DFT results

| Compound | Space group | Case | Theory | Remark | Substitution energy E_sub [eV] |
|---|---|---|---|---|---|
| Zn2BiVO6 | P-1 | Ti substituting for Bi, 1 in 4 | hybrid DFT (HSE06) | - | -3.87 |
| Ruddlesden–Popper Sr3Ti2O7 | - | molybdenum substituting for strontium (12-fold site), sublattice concentration 1/12 | DFT (r2SCAN) | - | 7.30 |
| MgCdZn2Se4 | Pmm2 | beryllium substituting for magnesium, sublattice concentration 1/4 | DFT (r2SCAN) | - | 1.28 |
| monoclinic As2Se3 | - | cobalt substituting for arsenic (site 1 of 2), sublattice concentration 1/16 | rVV10 | - | 1.04 |
| Cu3Au-type Pt3Sn | - | gold substituting for tin, sublattice concentration 1/8 | SevenNet-l3i5 (machine-learned potential) | - | 1.61 |
| zinc-blende CdS | - | antimony substituting for cadmium, sublattice concentration 1/16 | hybrid DFT (HSE06) | doubtful: it includes the strain energy of another functional's geometry | 3.54 |
| ordered SnS0.5Se1.5 | P3m1 | indium substituting for tin (site 1 of 4), sublattice concentration 1/12 | r²SCAN+rVV10 | - | 0.45 |
| MgHfCu4 | F-43m | platinum substituting for copper, sublattice concentration 1/16 | hybrid DFT (HSE06) | doubtful: it includes the strain energy of another functional's geometry | -1.70 |
| Cu4Ga3AlO8 | P2/m | Pb substituting for Cu (site 1 of 2), 1 in 8 | PET-OMat-S (machine-learned potential) | - | 1.31 |
| Al7N2As5 | Cm | selenium substituting for arsenic (site 3 of 3), sublattice concentration 1/10 | SCAN+rVV10 | doubtful: it includes the strain energy of another functional's geometry | -0.28 |
| Ag2GeS3 | Cmc21 | boron substituting for germanium, sublattice concentration 1/6 | DFT-PBEsol | - | 0.42 |
| YC3O6H3 | R3m | bromine substituting for oxygen (2-fold site), sublattice concentration 1/12 | DFT (r2SCAN) | - | 5.11 |
| La2AgSi3 | Fmmm | Lu substituting for La (next to 4 Ag and 8 Si), 1 in 8 | DFT (r2SCAN) | - | 0.84 |
| ScTaRuIr | F-43m | zirconium substituting for tantalum, sublattice concentration 1/8 | DFT (r2SCAN) | - | -0.97 |
| Rh2NiZn3 | P-3m1 | Ga substituting for Zn (next to 1 Ni, 7 Rh and 6 Zn), 1 in 18 | DFT (r2SCAN) | - | -0.97 |
| MgCd3Se2Te2 | P3m1 | sulfur substituting for selenium (site 1 of 4), sublattice concentration 1/12 | DFT-PBEsol | - | -0.05 |
| Sn4S3Se3Te2 | Pm | phosphorus substituting for sulfur (site 3 of 3), sublattice concentration 1/6 | r²SCAN+D3(BJ) | - | 1.37 |
| Nb6SnS8 | P-3 | chlorine substituting for sulfur (4-fold site), sublattice concentration 1/24 | hybrid DFT (HSE06) | - | 0.81 |
| Ta2MoSe4Te2 | P3m1 | Cl substituting for Te (site 2 of 2), 1 in 8 | optB86b-vdW | doubtful: it includes the strain energy of another functional's geometry | -0.73 |
| chalcopyrite CuGaTe2 | I-42d | Sn substituting for Te, 1 in 16 | hybrid DFT (HSE06) | doubtful: it includes the strain energy of another functional's geometry | 2.09 |
| HfTi3Ge2Si6 | C2 | aluminum substituting for germanium (10-fold site), sublattice concentration 1/6 | r²SCAN+SOC | doubtful: it includes the strain energy of another functional's geometry | 0.05 |
| ZrSnS2Se2 | P-3m1 | hafnium substituting for tin, sublattice concentration 1/4 | rVV10 | - | -3.06 |
| Sb2Se2Te | R-3m | S substituting for Te, 1 in 7 | r²SCAN+D4 | - | -0.22 |
| Rh4SiP | R-3m | chlorine substituting for phosphorus, sublattice concentration 1/4 | hybrid DFT (HSE06) | - | 4.89 |
| RbKAg2Te2 | P-3m1 | manganese substituting for silver, sublattice concentration 1/8 | AM05 | doubtful: it includes the strain energy of another functional's geometry | 1.84 |
| Pb3Sn3S4Se2 | P-1 | gold substituting for tin (next to 3 S and 3 Se), sublattice concentration 1/9 | DFT-PBEsol | - | 1.39 |
| Zn2SiO4 phase II | - | arsenic substituting for silicon, sublattice concentration 1/6 | PET-OMat-S+D3(BJ) (machine-learned potential) | - | 5.74 |
| B-Ta2O5 | C2/c | antimony substituting for tantalum, sublattice concentration 1/8 | PET-OMat-S (machine-learned potential) | - | 5.46 |
| MgBi2Te4 | - | lead substituting for bismuth in a sheet, sublattice concentration 1/8 | DFT (r2SCAN) | - | 0.23 |
| PbZnSe2 | P63mc | Bi substituting for Pb, 1 in 8 | hybrid DFT (HSE06) | doubtful: it includes the strain energy of another functional's geometry | 1.39 |
| BeHgS2 | R3m | antimony substituting for mercury, sublattice concentration 1/13 | DFT-PBEsol | doubtful | 1.09 |
| chalcopyrite CdGeAs2 | - | zinc substituting for cadmium, sublattice concentration 1/10 | DFT-PBEsol | - | -0.19 |